DFT results

- IIn2Sb (P-6m2, #187): rev-vdW-DF2 V/N 39.0 A^3/atom